Simulation summary

According to r2SCAN meta-GGA, monoclinic Y5Pt2Ge5 (C2/m) has a ΔHf of -1.01 eV atom⁻¹.

According to r2SCAN meta-GGA, cubic perovskite barium germanate has a ΔHf of -2.31 eV atom⁻¹.

At the r2SCAN+rVV10 level, monoclinic ordered GeI0.5Cl1.5 (C2/m) shows a ΔHf of -0.74 eV atom⁻¹.

According to r2SCAN+rVV10, Rb5NaBi2 (P63/mmc) has a ΔHf of -0.44 eV atom⁻¹.

According to r2SCAN+U, monoclinic KSr2NpBr8 (P2/m) has a ΔHf of -2.16 eV atom⁻¹.

According to r2SCAN+U+rVV10, monoclinic Fe(HF2)F2 (C2/c) has a ΔHf of -2.24 eV atom⁻¹.

According to r2SCAN meta-GGA, tetragonal Hf4FeBi2 (I4/mcm) has a ΔHf of -0.28 eV atom⁻¹.

According to r2SCAN meta-GGA, trigonal Cu8In3Sn (P3m1) has a ΔHf of 0.02 eV atom⁻¹.